Computed values

Crystal & Symmetry & Theory & net spin moment [Bohr magnetons per atom] \\
\hline
GdYO$_2$S & P3m1 & r²SCAN & 0.00 \\